Computed values

[DFT-HSE06] Hf3SnO8 (space group No. 12): average Sn-site bond length (6 nearest neighbors) = 2.069 Å
[DFT-r2SCAN] SnO2 (space group No. 12): average Sn-site bond length (6 nearest neighbors) = 2.073 Å
[HSE06+D3] ZrSnBr8 (space group P2): average Sn-site bond length (6 nearest neighbors) = 2.642 Å
[DFT-r2SCAN] ordered SnS0.2Se0.8 (space group No. 12): average Sn-site bond length (6 nearest neighbors) = 2.989 Å
[r2SCAN+D3(BJ)] ordered SnZr0.5Ti0.5S2Se2 (space group No. 12): average Sn-site bond length (6 nearest neighbors) = 2.615 Å
[DFT-r2SCAN] HfSn3O8 (space group No. 10): average Sn-site bond length (6 nearest neighbors) = 2.067 Å
[r2SCAN+rVV10] Sn3Se4TeS (space group No. 8): average Sn-site bond length (6 nearest neighbors) = 2.731 Å
[DFT-PBEsol] Sn6S3SeTe2 (space group C2/m): average Sn-site bond length (6 nearest neighbors) = 2.981 Å
[DFT-r2SCAN] ordered SnS0.6Se0.4 (space group No. 12): average Sn-site bond length (6 nearest neighbors) = 2.948 Å
[DFT-r2SCAN] Mg2SnO4 (space group C2/m): average Sn-site bond length (6 nearest neighbors) = 2.090 Å
[r2SCAN+rVV10] TiSnS3Se (space group No. 8): average Sn-site bond length (6 nearest neighbors) = 2.582 Å
[DFT-HSE06] α-BaSnP2O8: average Sn-site bond length (6 nearest neighbors) = 2.032 Å
[DFT-PBEsol] Sn3SSe2 (space group No. 15): average Sn-site bond length (6 nearest neighbors) = 2.940 Å
[DFT-r2SCAN] SnAu2Sb (space group No. 6): average Sn-site bond length (6 nearest neighbors) = 2.887 Å
[DFT-PBEsol] Hf2SnTe3H6 (space group No. 8): average Sn-site bond length (6 nearest neighbors) = 2.297 Å
[DFT-HSE06] K2Li2SnSe4 (space group No. 12): average Sn-site bond length (6 nearest neighbors) = 2.759 Å
[rVV10] SnVS4 (space group No. 10): average Sn-site bond length (6 nearest neighbors) = 2.615 Å
[DFT-r2SCAN] ordered SnS0.25Se0.5Te0.25 (space group No. 10): average Sn-site bond length (6 nearest neighbors) = 3.033 Å
[DFT-PBEsol] ordered SnS0.5Se0.25Te0.25 (space group No. 8): average Sn-site bond length (6 nearest neighbors) = 2.974 Å